Computed values

ordered Y₃RhAl₀.₅In₂.₅Ge₂ [No. 38]
functional: DFT (PBEsol)
cell volume per atom: 21 A^3/atom

Fr₂ThI₆ [No. 164]
functional: DFT (PBEsol)
cell volume per atom: 47 A^3/atom

NaAg₂TlSe₂ [No. 164]
functional: r2SCAN meta-GGA
cell volume per atom: 24 A^3/atom

IrNiRhAl₄ [No. 38]
functional: r2SCAN meta-GGA
cell volume per atom: 14 A^3/atom

Pb₅SnS₄Se₂ [No. 164]
functional: r2SCAN meta-GGA
cell volume per atom: 27 A^3/atom

ordered In₀.₂₅Al₀.₇₅P₀.₇₅Sb₀.₂₅ [No. 8]
functional: PET-OMAD-S (machine-learned potential)
cell volume per atom: 24 A^3/atom

Ti₂GaN [No. 160]
functional: r2SCAN meta-GGA
cell volume per atom: 13 A^3/atom

Sr₂Ni₂SbAsN [No. 1]
functional: DFT (PBEsol)
cell volume per atom: 20 A^3/atom

Mo₄WAl [No. 12]
functional: DFT (PBEsol)
cell volume per atom: 15 A^3/atom

RbTl₃La₂In₂O₈ [No. 12]
functional: HSE06 hybrid DFT
cell volume per atom: 17 A^3/atom

BaPdIn [No. 189]
functional: SevenNet-0 (machine-learned potential)
cell volume per atom: 28 A^3/atom

Ni₃Cu₄ [No. 12]
functional: MEAM (force field)
cell volume per atom: 11 A^3/atom